Computed values

Compound & System & Theory & Remark & Result \\
\hline
aqueous GeHF$_2$-SiH$_3$ + OH⁻ reaction (Ge–Si cleavage, SiGe cluster model) & 3 further explicit waters, etchant at 1 mol/L, associative path & r2SCAN-D4/SMD//B3LYP-D4 & this method missed its lab check; in ωB97M-V/SMD it lies below a neighboring minimum, so is no barrier from that side & Gibbs free energy change at 25 °C from the isolated reactants to the third transition state (transfer of hydrogen) 66.2 kJ/mol \\
aqueous cleavage of the Si-N bond of Si(OSi(OH)3)(OH)2-NHSiH3 (a cluster model of nitride with silica on it) by OH⁻ & 3 further explicit waters, etchant at 1 mol/L, associative path & ωB97M-V/SMD//B3LYP-D4 & this method missed its lab check; in ωB97M-V/SMD it lies below a neighboring minimum, so is no barrier from that side & ΔG‡ for Si-N bond cleavage via TS3 measured from the separated reactants at 25 °C -1.4 kJ/mol \\
the aqueous oxidation of the In-P bond of InCl2(H2O)-PH2 (a cluster model of InP) by H2O2 & 3 further explicit waters, etchant at 1 mol/L, multistep oxidation & ωB97M-V/SMD//B3LYP-D4 & this method missed its lab check; probably too high, as this functional overestimates saddles with a long O-O bond; includes the metal's uptake of water; the metal may hold too few waters & Gibbs energy of the third transition state relative to the separated reactants (P-O forms, In-P breaks and O-O breaks, 25 °C) 110.9 kJ/mol \\
the aqueous cleavage of the Si-H bond of Si(OH)2F-H by OH⁻ & 3 further explicit waters, etchant at 1 mol/L, associative path & DLPNO-CCSD(T)/CBS//B3LYP-D4 plus ωB97M-V/SMD solvation & this method missed its lab check; in ωB97M-V/SMD it lies below a neighboring minimum, so is no barrier from that side & Gibbs free energy change at 25 °C from the isolated reactants to the third transition state (transfer of hydrogen) 6.0 kJ/mol \\
the aqueous cleavage of the Ti-N bond of Ti(NH2)3-NHTi(NH2)3 (a cluster model of a nitrogen-rich nitride of Ti) by HF with H3O⁺ & 3 further explicit waters, etchant at 1 mol/L, its parts already together, a path on which the metal first binds the new group & ωB97M-V/SMD//B3LYP-D4 & this method missed its lab check; the vibrations don't confirm a saddle; includes the metal's uptake of water; the metal may hold too few waters; forms with a further bridge, which can be much lower, were left out & ΔG‡ for Ti-N bond cleavage via TS3 measured from the separated reactants at 25 °C -452.9 kJ/mol \\
F⁻-mediated Si–N bond scission in aqueous solution at a Si(NH$_2$)-NH vertex of the Si$_4$(NH)$_6$ cage (silicon nitride cluster model, H on the other vertices) & 3 further explicit waters, etchant at 1 mol/L, associative path & r2SCAN-D4/SMD//B3LYP-D4 & this method missed its lab check; in ωB97M-V/SMD it lies below a neighboring minimum, so is no barrier from that side & ΔG‡ for Si-N bond cleavage via TS3 measured from the separated reactants at 25 °C 29.8 kJ/mol \\
Si–Ge bond cleavage in Si(GeH$_3$)(OH)$_2$-GeH$_3$ (a cluster model of SiGe) by HF together with H$_3$O⁺ in aqueous solution & 3 further explicit waters, etchant at 1 mol/L, its parts already together, associative path & ωB97M-V/C-PCM//B3LYP-D4 & this method missed its lab check; in ωB97M-V/SMD it lies below a neighboring minimum, so is no barrier from that side & free energy of the third transition state (2 hydrogen transfers) relative to the isolated reactants at 25 °C 81.7 kJ/mol \\
aqueous GeF$_3$-OGe(OH)$_3$ + HF reaction (Ge–O cleavage, GeO$_2$ cluster model) & 3 further explicit waters, etchant at 1 mol/L, associative path & LC-ωPBE-D3(BJ)/SMD//B3LYP-D4 & this method missed its lab check; in ωB97M-V/SMD it lies below a neighboring minimum, so is no barrier from that side & Gibbs free energy change at 25 °C from the isolated reactants to the third transition state (transfer of hydrogen) -46.6 kJ/mol; free energy of the H-transfer transition state TS4 relative to the isolated reactants at 25 °C -39.9 kJ/mol \\
Si-N bond-breaking reaction in wet etching of silicon nitride by aqueous F⁻ (cluster model Si(NH$_2$)F$_2$-N(SiH$_3$)$_2$) & 3 further explicit waters, etchant at 1 mol/L, associative path & LC-ωPBE-D3(BJ)/SMD//B3LYP-D4 & this method missed its lab check; in ωB97M-V/SMD it lies below a neighboring minimum, so is no barrier from that side & Gibbs free energy change at 25 °C from the isolated reactants to the third transition state (transfer of hydrogen) 18.1 kJ/mol \\
the aqueous cleavage of the Ge-O bond of GeCl3-OGeH3 (a cluster model of GeO2) by water & 3 further explicit waters, in pure water, associative path & PBE0-D3(BJ)/SMD//B3LYP-D4 & this method missed its lab check; in ωB97M-V/SMD it lies below a neighboring minimum, so is no barrier from that side & Gibbs free energy change at 25 °C from the isolated reactants to the third transition state (transfer of hydrogen) 23.0 kJ/mol \\
H$_3$PO$_4$-mediated Si–O bond hydrolysis in SiF$_3$–OSi(OH)$_3$ (SiO$_2$ cluster model) in water & 3 further explicit waters, etchant at 1 mol/L, associative path & r2SCAN-D4/SMD//B3LYP-D4 & this method missed its lab check; in ωB97M-V/SMD it lies below a neighboring minimum, so is no barrier from that side & free energy of the third transition state (2 hydrogen transfers) relative to the isolated reactants at 25 °C 10.1 kJ/mol \\
the aqueous cleavage of the Sn-O bond of Sn(OH)3-OSi(OH)3 (a cluster model of a silicate of Sn) by H3PO4 & 3 further explicit waters, etchant at 1 mol/L, a path on which the metal first binds the new group & ωB97M-V/C-PCM//B3LYP-D4 & this method missed its lab check; the vibrations don't confirm a saddle; includes the metal's uptake of water; the metal may hold too few waters; forms with a further bridge, which can be much lower, were left out & ΔG‡ for Sn-O bond cleavage via TS3 measured from the separated reactants at 25 °C -30.4 kJ/mol \\
the aqueous cleavage of the Si-O bond of Si(OSiH3)(OH)F-OSiH3 (a cluster model of SiO2) by water (helped by H3PO4) & 3 further explicit waters, etchant at 1 mol/L, associative path & ωB97M-V/C-PCM//B3LYP-D4 & this method missed its lab check; in ωB97M-V/SMD it lies below a neighboring minimum, so is no barrier from that side & Gibbs free energy change at 25 °C from the isolated reactants to the third transition state (transfer of hydrogen) 59.1 kJ/mol; Gibbs free energy of the fourth transition state (Si-O bond cleavage) relative to the separated reactants at 25 °C 54.7 kJ/mol \\
the aqueous cleavage of the Si-H bond of Si(GeH3)2(OH)-H (a cluster model of SiGe) by F⁻ & 3 further explicit waters, etchant at 1 mol/L, associative path & PBE0-D3(BJ)/SMD//B3LYP-D4 & this method missed its lab check; in ωB97M-V/SMD it lies below a neighboring minimum, so is no barrier from that side & free energy of the third transition state (2 hydrogen transfers) relative to the isolated reactants at 25 °C 79.4 kJ/mol \\
aqueous SiF$_3$-OSi(OSiH$_3$)$_3$ + HF$_2$⁻ reaction (Si–O cleavage, SiO$_2$ cluster model) & 3 further explicit waters, etchant at 1 mol/L, associative path & r2SCAN-D4/SMD//B3LYP-D4 & this method missed its lab check; in ωB97M-V/SMD it lies below a neighboring minimum, so is no barrier from that side & Gibbs free energy change at 25 °C from the isolated reactants to the third transition state (transfer of hydrogen) -54.2 kJ/mol \\
scission of the Si-N bond of Si(NH$_2$)$_2$(OH)-NHSiH$_3$ (a Si3N4 model cluster) by NH$_2$O⁻ in aqueous solution & 3 further explicit waters, etchant at 1 mol/L, associative path & LC-ωPBE-D3(BJ)/SMD//B3LYP-D4 & this method missed its lab check; in ωB97M-V/SMD it lies below a neighboring minimum, so is no barrier from that side & ΔG‡ for Si-N bond cleavage via TS3 measured from the separated reactants at 25 °C 52.5 kJ/mol \\
the aqueous cleavage of the Si-N bond of Si(NHSiH3)2(NH2)-NHSiH3 (a cluster model of silicon nitride) by OH⁻ & 3 further explicit waters, etchant at 1 mol/L, associative path & ωB97M-V/SMD//B3LYP-D4 & this method missed its lab check; in ωB97M-V/SMD it lies below a neighboring minimum, so is no barrier from that side & ΔG‡ for Si-N bond cleavage via TS3 measured from the separated reactants at 25 °C 48.5 kJ/mol \\
the aqueous cleavage of the Si-N bond of SiH2(NH2)-NHSiH3 (a cluster model of hydrogen-rich nitride or polysilazane) by HF & 3 further explicit waters, etchant at 1 mol/L, associative path & ωB97M-V/SMD//B3LYP-D4 & this method missed its lab check; in ωB97M-V/SMD it lies below a neighboring minimum, so is no barrier from that side & ΔG‡ for Si-N bond cleavage via TS3 measured from the separated reactants at 25 °C -46.6 kJ/mol \\
aqueous reaction of water with the GeO$_2$ model cluster GeCl$_2$(OH)-OGeH$_3$ that breaks the Ge–O bond & 3 further explicit waters, in pure water, associative path & ωB97M-V/SMD//B3LYP-D4 & this method missed its lab check; in ωB97M-V/SMD it lies below a neighboring minimum, so is no barrier from that side & Gibbs free energy change at 25 °C from the isolated reactants to the third transition state (transfer of hydrogen) 23.5 kJ/mol \\
aqueous cleavage of the Ge-O bond of GeH(GeH3)2-OH (a cluster model of germanium) by HF2⁻ & 3 further explicit waters, etchant at 1 mol/L, associative path & ωB97M-V/SMD//B3LYP-D4 & this method missed its lab check; no saddle was found, so a constrained structure stands in for it & ΔG‡ for Ge-O bond cleavage via TS3 measured from the separated reactants at 25 °C 24.7 kJ/mol \\
aqueous cleavage of the Si-H bond of SiH-H on an edge of a ten-atom cage cut from silicon and capped with H, as on a (100) face (a cluster model of silicon) by OH⁻ & 3 further explicit waters, etchant at 1 mol/L, associative path & ωB97M-V/C-PCM//B3LYP-D4 & this method missed its lab check; in ωB97M-V/SMD it lies below a neighboring minimum, so is no barrier from that side & Gibbs free energy change at 25 °C from the isolated reactants to the third transition state (transfer of hydrogen) 49.0 kJ/mol \\
Si–O bond cleavage in Si(OSiH$_3$)$_2$(OH)-OSiH$_3$ (a cluster model of SiO$_2$) by H$_3$PO$_4$ together with H$_3$O⁺ in aqueous solution & 3 further explicit waters, etchant at 1 mol/L, its parts already together, associative path & r2SCAN-D4/SMD//B3LYP-D4 & this method missed its lab check; in ωB97M-V/SMD it lies below a neighboring minimum, so is no barrier from that side & ΔG‡ for Si-O bond cleavage via TS3 measured from the separated reactants at 25 °C 63.8 kJ/mol \\
oxidation of the Ge-Si bond in the SiGe cluster model Ge(OH)$_3$-SiH$_3$ by aqueous peracetic acid & 3 further explicit waters, etchant at 1 mol/L, multistep oxidation & ωB97M-V/C-PCM//B3LYP-D4 & this method missed its lab check; in ωB97M-V/SMD it lies below a neighboring minimum, so is no barrier from that side & ΔG‡ for Ge-Si bond cleavage via TS3 measured from the separated reactants at 25 °C 66.5 kJ/mol \\
Ge–O bond scission in Ge(OH)$_2$F-OGe(OH)$_3$, a molecular model of GeO$_2$, via acidic hydrolysis with H$_3$O⁺ in water & 3 further explicit waters, etchant at 1 mol/L, associative path & r2SCAN-D4/SMD//B3LYP-D4 & this method missed its lab check; in ωB97M-V/SMD it lies below a neighboring minimum, so is no barrier from that side; probably too high, as the hydronium must stay beside the bond & Gibbs free energy change at 25 °C from the isolated reactants to the third transition state (transfer of hydrogen) 23.4 kJ/mol \\